Computed values

Pca2₁ HfO₂ with 18.8% Sb on cation sites, compensated by vacancies on 4.69% of O sites, fully relaxed, one Hf₂₆Sb₆O₆₁ special quasirandom structure (SQS), single-domain, x_1 along the long axis and x_3 along P, with P referenced to fluorite; r2SCAN+rVV10 (remark: not checked against measurements); elastic stiffness constant C11: 280 GPa; elastic stiffness constant C22: 301 GPa; elastic stiffness constant C33: 313 GPa; elastic stiffness constant C23: 105 GPa; elastic stiffness constant C13: 77 GPa; elastic stiffness constant C12: 103 GPa
wurtzite AlN with B on 8.33% of the cation sites and Y on 8.33% of the cation sites, stress-free, one quasi-random Al40B4Y4N48 cell, single domain; DFT-LDA (remark: not checked against measurements); elastic stiffness constant C11: 342 GPa; elastic stiffness constant C12: 141 GPa; elastic stiffness constant C13: 126 GPa; elastic stiffness constant C33: 326 GPa; elastic stiffness constant C44: 98 GPa
Gd-substituted wurtzite GaN (8.33% cation-site substitution), (0001) growth plane, -1% biaxial strain, one quasi-random Ga₄₄Gd₄N₄₈ simulation cell, free of domain walls; DFT-LDA (remark: not checked against measurements); elastic stiffness constant C11: 334 GPa; elastic stiffness constant C12: 150 GPa; elastic stiffness constant C13: 118 GPa; elastic stiffness constant C33: 355 GPa; elastic stiffness constant C44: 81 GPa
Mg and Ta co-doped wurtzite AlN (25% and 12.5% of cation sites, respectively), (0001) growth plane, +1% biaxial strain, one quasi-random Al₃₀Mg₁₂Ta₆N₄₈ simulation cell, free of domain walls; DFT (PBEsol) (remark: not checked against measurements); elastic stiffness constant C11: 277 GPa; elastic stiffness constant C12: 118 GPa; elastic stiffness constant C13: 110 GPa; elastic stiffness constant C33: 180 GPa; elastic stiffness constant C44: 92 GPa
Pca2₁ Hf₀.₅Zr₀.₅O₂ with 3.12% Mg on cation sites, compensated by vacancies on 1.56% of O sites, single-domain (111) epitaxial film at +2% in-plane biaxial strain, single Zr₁₆Hf₁₅MgO₆₃ SQS, 1 ∥ long axis, 3 ∥ polarization defined relative to the fluorite phase; r2SCAN+rVV10 (remark: not checked against measurements); elastic stiffness constant C11: 288 GPa; elastic stiffness constant C22: 372 GPa; elastic stiffness constant C33: 377 GPa; elastic stiffness constant C23: 114 GPa; elastic stiffness constant C13: 78 GPa; elastic stiffness constant C12: 102 GPa
Zn and Hf co-doped wurtzite AlN (12.5% and 12.5% of cation sites, respectively), unstressed single-domain crystal, disorder represented by a single Al₃₆Zn₆Hf₆N₄₈ quasirandom cell; DFT-LDA (remark: not checked against measurements); elastic stiffness constant C11: 337 GPa; elastic stiffness constant C12: 151 GPa; elastic stiffness constant C13: 129 GPa; elastic stiffness constant C33: 261 GPa; elastic stiffness constant C44: 97 GPa
wurtzite GaN with Nd on 8.33% of the cation sites, stress-free, one quasi-random Ga44Nd4N48 cell, single domain; DFT (PBEsol) (remark: not checked against measurements); elastic stiffness constant C11: 296 GPa; elastic stiffness constant C12: 125 GPa; elastic stiffness constant C13: 102 GPa; elastic stiffness constant C33: 316 GPa; elastic stiffness constant C44: 78 GPa
Li and Ta co-doped wurtzite GaN (12.5% and 12.5% of cation sites, respectively), unstressed single-domain crystal, disorder represented by a single Ga₃₆Li₆Ta₆N₄₈ quasirandom cell; DFT (PBEsol) (remark: not checked against measurements; the gap is narrow, which makes responses unsure); elastic stiffness constant C11: 263 GPa; elastic stiffness constant C12: 121 GPa; elastic stiffness constant C13: 86 GPa; elastic stiffness constant C33: 208 GPa; elastic stiffness constant C44: 75 GPa
wurtzite ZnO with Na on 4.17% of the cation sites and B on 4.17% of the cation sites, stress-free, one quasi-random Zn44Na2B2O48 cell, single domain; HSE06 hybrid DFT (remark: not checked against measurements); elastic stiffness constant C11: 205 GPa; elastic stiffness constant C12: 115 GPa; elastic stiffness constant C13: 101 GPa; elastic stiffness constant C33: 216 GPa; elastic stiffness constant C44: 43 GPa
Y-substituted wurtzite GaN (25% cation-site substitution), unstressed single-domain crystal, disorder represented by a single Ga₃₆Y₁₂N₄₈ quasirandom cell; HSE06 hybrid DFT (remark: not checked against measurements); elastic stiffness constant C11: 266 GPa; elastic stiffness constant C12: 129 GPa; elastic stiffness constant C13: 114 GPa; elastic stiffness constant C33: 248 GPa; elastic stiffness constant C44: 74 GPa
Pca2₁ ZrO₂ with 6.25% Sr on cation sites, compensated by vacancies on 3.12% of O sites, single-domain (001) epitaxial film at +2% in-plane biaxial strain, single Zr₃₀Sr₂O₆₂ SQS, 1 ∥ long axis, 3 ∥ polarization defined relative to the fluorite phase; r2SCAN meta-GGA (remark: not checked against measurements); elastic stiffness constant C11: 193 GPa; elastic stiffness constant C22: 305 GPa; elastic stiffness constant C33: 311 GPa; elastic stiffness constant C23: 91 GPa; elastic stiffness constant C13: 60 GPa; elastic stiffness constant C12: 52 GPa
Pca2₁ HfO₂ with 18.8% Yb on cation sites, compensated by vacancies on 4.69% of O sites, fully relaxed, one Hf₂₆Yb₆O₆₁ special quasirandom structure (SQS), single-domain, x_1 along the long axis and x_3 along P, with P referenced to fluorite; r2SCAN+rVV10 (remark: not checked against measurements; the polar phase is strongly distorted; a more distorted form of the stress-free polar phase is lower); elastic stiffness constant C11: 325 GPa; elastic stiffness constant C22: 417 GPa; elastic stiffness constant C33: 406 GPa; elastic stiffness constant C23: 138 GPa; elastic stiffness constant C13: 102 GPa; elastic stiffness constant C12: 135 GPa
Lu-substituted wurtzite AlN (33.3% cation-site substitution), unstressed single-domain crystal, disorder represented by a single Al₃₂Lu₁₆N₄₈ quasirandom cell; DFT (PBEsol) (remark: not checked against measurements); elastic stiffness constant C11: 269 GPa; elastic stiffness constant C12: 136 GPa; elastic stiffness constant C13: 125 GPa; elastic stiffness constant C33: 209 GPa; elastic stiffness constant C44: 84 GPa
nitrogen-doped polar orthorhombic ZrO₂ (space group Pca2_1), N on 3.12% of anion sites, compensating V_O on 1.56% of O sites, (001) film, biaxial misfit strain 0%, Zr₃₂O₆₁N₂ computational cell, one domain, axis 1 longest, P defined relative to fluorite and pointing along axis 3; r2SCAN+rVV10 (remark: not checked against measurements); elastic stiffness constant C11: 376 GPa; elastic stiffness constant C22: 386 GPa; elastic stiffness constant C33: 388 GPa; elastic stiffness constant C23: 131 GPa; elastic stiffness constant C13: 115 GPa; elastic stiffness constant C12: 149 GPa
polar orthorhombic (Pca21) ZrO₂ with Y on 3.12% of the cation sites and V on 3.12% of the cation sites, fully relaxed, one Zr₃₀YVO₆₄ special quasirandom structure (SQS), single-domain, x_1 along the long axis and x_3 along P, with P referenced to fluorite; DFT-LDA (remark: not checked against measurements); elastic stiffness constant C11: 353 GPa; elastic stiffness constant C22: 372 GPa; elastic stiffness constant C33: 361 GPa; elastic stiffness constant C23: 125 GPa; elastic stiffness constant C13: 113 GPa; elastic stiffness constant C12: 140 GPa
Ca and Hf co-doped wurtzite AlN (8.33% and 8.33% of cation sites, respectively), (0001) growth plane, -1% biaxial strain, one quasi-random Al₄₀Ca₄Hf₄N₄₈ simulation cell, free of domain walls; r2SCAN+rVV10 (remark: not checked against measurements); elastic stiffness constant C11: 343 GPa; elastic stiffness constant C12: 150 GPa; elastic stiffness constant C13: 120 GPa; elastic stiffness constant C33: 314 GPa; elastic stiffness constant C44: 96 GPa
Be and Si co-doped wurtzite AlN (25% and 25% of cation sites, respectively), unstressed single-domain crystal, disorder represented by a single Al₂₄Be₁₂Si₁₂N₄₈ quasirandom cell; HSE06 hybrid DFT (remark: not checked against measurements); elastic stiffness constant C11: 411 GPa; elastic stiffness constant C12: 125 GPa; elastic stiffness constant C13: 104 GPa; elastic stiffness constant C33: 410 GPa; elastic stiffness constant C44: 130 GPa
orthorhombic Pca2_1 ZrO₂:Ce with Ce on 12.5% of cation sites and the dopants put into adjacent cation planes in turn, the planes normal to the polar phase's c axis, no applied stress, Zr₂₈Ce₄O₆₄ model cell, single-domain crystal, axis convention: 1 the longest axis, 3 parallel to P on the fluorite-referenced branch; HSE06 hybrid DFT (remark: not checked against measurements); elastic stiffness constant C11: 320 GPa; elastic stiffness constant C22: 397 GPa; elastic stiffness constant C33: 393 GPa; elastic stiffness constant C23: 137 GPa; elastic stiffness constant C13: 100 GPa; elastic stiffness constant C12: 131 GPa
orthorhombic Pca2_1 ZrO₂ with Gd and Ge on 6.25% and 3.12% of the cation sites and compensating V_O on 1.56% of the O sites, fully relaxed, one Zr₂₉Gd₂GeO₆₃ special quasirandom structure (SQS), single-domain, x_1 along the long axis and x_3 along P, with P referenced to fluorite; r2SCAN+rVV10 (remark: not checked against measurements); elastic stiffness constant C11: 324 GPa; elastic stiffness constant C22: 377 GPa; elastic stiffness constant C33: 377 GPa; elastic stiffness constant C23: 129 GPa; elastic stiffness constant C13: 110 GPa; elastic stiffness constant C12: 135 GPa
In-substituted wurtzite Al₀.₈₃Sc₀.₁₇N (16.7% cation-site substitution), unstressed single-domain crystal, disorder represented by a single Al₃₂Sc₈In₈N₄₈ quasirandom cell; DFT-LDA (remark: not checked against measurements); elastic stiffness constant C11: 311 GPa; elastic stiffness constant C12: 142 GPa; elastic stiffness constant C13: 125 GPa; elastic stiffness constant C33: 273 GPa; elastic stiffness constant C44: 88 GPa
Gd-substituted wurtzite Al₀.₆₇Sc₀.₃₃N (2.08% cation-site substitution), unstressed single-domain crystal, disorder represented by a single Al₃₁Sc₁₆GdN₄₈ quasirandom cell; r2SCAN meta-GGA (remark: not checked against measurements); elastic stiffness constant C11: 303 GPa; elastic stiffness constant C12: 145 GPa; elastic stiffness constant C13: 131 GPa; elastic stiffness constant C33: 209 GPa; elastic stiffness constant C44: 100 GPa
Zn and Hf co-doped wurtzite AlN (16.7% and 16.7% of cation sites, respectively), (0001) growth plane, 0% biaxial strain, one quasi-random Al₃₂Zn₈Hf₈N₄₈ simulation cell, free of domain walls; DFT-LDA (remark: not checked against measurements); elastic stiffness constant C11: 317 GPa; elastic stiffness constant C12: 148 GPa; elastic stiffness constant C13: 131 GPa; elastic stiffness constant C33: 256 GPa; elastic stiffness constant C44: 91 GPa
Pca2₁ ZrO₂ with 6.25% La on cation sites, compensated by vacancies on 1.56% of O sites, single-domain (001) epitaxial film at +2% in-plane biaxial strain, single Zr₃₀La₂O₆₃ SQS, 1 ∥ long axis, 3 ∥ polarization defined relative to the fluorite phase; DFT (PBEsol) (remark: not checked against measurements); elastic stiffness constant C11: 220 GPa; elastic stiffness constant C22: 318 GPa; elastic stiffness constant C33: 312 GPa; elastic stiffness constant C23: 102 GPa; elastic stiffness constant C13: 70 GPa; elastic stiffness constant C12: 69 GPa
wurtzite Zn₀.₆₇Mg₀.₃₃O with 4.17% of the anions replaced by S, unstressed single-domain crystal, disorder represented by a single Zn₃₂Mg₁₆O₄₆S₂ quasirandom cell; r2SCAN meta-GGA (remark: not checked against measurements); elastic stiffness constant C11: 201 GPa; elastic stiffness constant C12: 114 GPa; elastic stiffness constant C13: 101 GPa; elastic stiffness constant C33: 191 GPa; elastic stiffness constant C44: 43 GPa
polar orthorhombic (Pca21) Hf0.5Zr0.5O2 with Mg on 3.12% of the cation sites and compensating vacancies on 1.56% of the O sites, stress-free, one quasi-random Zr16Hf15MgO63 cell, single domain, axis 1 the long one and 3 along the polarization as counted from fluorite; DFT (PBEsol) (remark: not checked against measurements); elastic stiffness constant C11: 359 GPa; elastic stiffness constant C22: 374 GPa; elastic stiffness constant C33: 374 GPa; elastic stiffness constant C23: 126 GPa; elastic stiffness constant C13: 112 GPa; elastic stiffness constant C12: 142 GPa
Pca2₁ HfO₂ with 6.25% Sc on cation sites, compensated by vacancies on 1.56% of O sites, fully relaxed, one Hf₃₀Sc₂O₆₃ special quasirandom structure (SQS), single-domain, x_1 along the long axis and x_3 along P, with P referenced to fluorite; HSE06 hybrid DFT (remark: not checked against measurements); elastic stiffness constant C11: 368 GPa; elastic stiffness constant C22: 409 GPa; elastic stiffness constant C33: 411 GPa; elastic stiffness constant C23: 132 GPa; elastic stiffness constant C13: 106 GPa; elastic stiffness constant C12: 141 GPa
polar orthorhombic (Pca21) ZrO2 with Ti on 12.5% of the cation sites, (001) film at -2% biaxial strain, one quasi-random Zr28Ti4O64 cell, single domain, axis 1 the long one and 3 along the polarization as counted from fluorite; r2SCAN meta-GGA (remark: not checked against measurements); elastic stiffness constant C11: 363 GPa; elastic stiffness constant C22: 373 GPa; elastic stiffness constant C33: 385 GPa; elastic stiffness constant C23: 129 GPa; elastic stiffness constant C13: 93 GPa; elastic stiffness constant C12: 148 GPa
polar orthorhombic (Pca21) HfO2 with Al on 6.25% of the cation sites and compensating vacancies on 1.56% of the O sites, (001) film at 0% biaxial strain, one quasi-random Hf30Al2O63 cell, single domain, axis 1 the long one and 3 along the polarization as counted from fluorite; r2SCAN+rVV10 (remark: not checked against measurements); elastic stiffness constant C11: 339 GPa; elastic stiffness constant C22: 399 GPa; elastic stiffness constant C33: 408 GPa; elastic stiffness constant C23: 133 GPa; elastic stiffness constant C13: 99 GPa; elastic stiffness constant C12: 131 GPa
polar orthorhombic HfO₂ containing Sn on 6.25% of cation sites and uncompensated V_O on 3.12% of O sites, fully relaxed, one Hf₃₀Sn₂O₆₂ special quasirandom structure (SQS), single-domain, x_1 along the long axis and x_3 along P, with P referenced to fluorite; r2SCAN meta-GGA (remark: not checked against measurements); elastic stiffness constant C11: 336 GPa; elastic stiffness constant C22: 366 GPa; elastic stiffness constant C33: 369 GPa; elastic stiffness constant C23: 119 GPa; elastic stiffness constant C13: 93 GPa; elastic stiffness constant C12: 116 GPa
wurtzite AlN, (0001) film at +3% biaxial strain, single domain; DFT-LDA (remark: not checked against measurements); elastic stiffness constant C11: 344 GPa; elastic stiffness constant C12: 102 GPa; elastic stiffness constant C13: 110 GPa; elastic stiffness constant C33: 275 GPa; elastic stiffness constant C44: 127 GPa
polar orthorhombic (Pca21) HfO2 with Sr on 6.25% of the cation sites and compensating vacancies on 3.12% of the O sites, stress-free, one quasi-random Hf30Sr2O62 cell, single domain, axis 1 the long one and 3 along the polarization as counted from fluorite; HSE06 hybrid DFT (remark: not checked against measurements); elastic stiffness constant C11: 338 GPa; elastic stiffness constant C22: 365 GPa; elastic stiffness constant C33: 373 GPa; elastic stiffness constant C23: 118 GPa; elastic stiffness constant C13: 101 GPa; elastic stiffness constant C12: 128 GPa
wurtzite Ga0.75Sc0.25N with B on 4.17% of the cation sites, stress-free, one quasi-random Ga34Sc12B2N48 cell, single domain; HSE06 hybrid DFT (remark: not checked against measurements); elastic stiffness constant C11: 312 GPa; elastic stiffness constant C12: 142 GPa; elastic stiffness constant C13: 121 GPa; elastic stiffness constant C33: 273 GPa; elastic stiffness constant C44: 87 GPa